[DFT (PBEsol)] In2Ti9N8 in P-3m1: net magnetic moment = 0.00 μB per atom
[r²SCAN+rVV10] ZnHf4Se8 in F-43m, cubic: net magnetic moment = 0.00 μB per atom
[r²SCAN+rVV10] CsLaIn4I8 in P1, triclinic: net magnetic moment = 0.00 μB per atom
[r2SCAN meta-GGA] Ti4VN4 in I4/m, tetragonal: net magnetic moment = 0.15 μB per atom
[HSE06 hybrid DFT] Bi2HfTiO7 in Imma, orthorhombic: net magnetic moment = 0.00 μB per atom
[r²SCAN+rVV10] Cs5SnAs3 in Pnma: net magnetic moment = 0.00 μB per atom
[r2SCAN meta-GGA] BaCaSn2Te2O12 in P21, monoclinic: net magnetic moment = 0.00 μB per atom
[HSE06+D3] ordered W0.25Mo0.75S2 in P63/mmc, hexagonal: net magnetic moment = 0.00 μB per atom
[r2SCAN meta-GGA] ScZr2 in Cmcm, orthorhombic: net magnetic moment = 0.00 μB per atom
[r²SCAN+rVV10] Tl2Hg2ZnS4 in Pbcn, orthorhombic: net magnetic moment = 0.00 μB per atom
[r²SCAN+rVV10] Pt3Ge2Te in Pnma: net magnetic moment = 0.00 μB per atom
[r²SCAN+rVV10] BP (boron monophosphide) in R3m, rhombohedral: net magnetic moment = 0.00 μB per atom
[r2SCAN meta-GGA] ScZr4N4 in I4/m: net magnetic moment = 0.00 μB per atom
[r²SCAN+rVV10] Ba2TbInSe5 in Cmc21, orthorhombic (remark: 4f moments left out): net magnetic moment = 0.00 μB per atom
[HSE06 hybrid DFT] KBiO3 in Cmcm: net magnetic moment = 0.00 μB per atom
[HSE06 hybrid DFT] KLa2Ga3GeAs4O2 in P21/m, monoclinic: net magnetic moment = 0.00 μB per atom
[r²SCANh] LaNbO4 (lanthanum orthoniobate) in Cmc21, orthorhombic: net magnetic moment = 0.00 μB per atom
[HSE06 hybrid DFT] Sb4B2O9 in P21212, orthorhombic: net magnetic moment = 0.00 μB per atom
[r2SCAN meta-GGA] Ga4OSe4 in R-3m, rhombohedral: net magnetic moment = 0.00 μB per atom
[r2SCAN meta-GGA] La4In2O9 in P21/c, monoclinic: net magnetic moment = 0.00 μB per atom
[r²SCAN+U] KNaNi2O4 in P1, triclinic: net magnetic moment = 0.00 μB per atom
[DFT (PBEsol)] Cs2Bi2V2WO12 in C2/c, monoclinic: net magnetic moment = 0.00 μB per atom
[r²SCAN+rVV10] SrY3Te4 in R-3m: net magnetic moment = 0.00 μB per atom
[r2SCAN meta-GGA] Cs4PrDy2BiSeS7 in Cm (remark: 4f moments left out): net magnetic moment = 0.00 μB per atom
[r2SCAN meta-GGA] YAlF6 in R-3, rhombohedral: net magnetic moment = 0.00 μB per atom
[r²SCAN+U] GeV3O9 in Cc (remark: the magnetic order is undecided): net magnetic moment = 0.08 μB per atom
[r²SCANh] In2TiO5 (indium titanate) in Pnma, orthorhombic: net magnetic moment = 0.00 μB per atom
[r2SCAN meta-GGA] ZrNb3N4 in P-6m2, hexagonal: net magnetic moment = 0.00 μB per atom
[r2SCAN meta-GGA] HfTi2Nb6Mo in R-3m, rhombohedral: net magnetic moment = 0.00 μB per atom
[r2SCAN meta-GGA] ReCoB in Pnma, orthorhombic: net magnetic moment = 0.00 μB per atom
[r2SCAN meta-GGA] Hg2In3 in I4/mmm, tetragonal: net magnetic moment = 0.00 μB per atom
[r²SCAN+rVV10] Si3O6At in C2/m, monoclinic: net magnetic moment = 0.00 μB per atom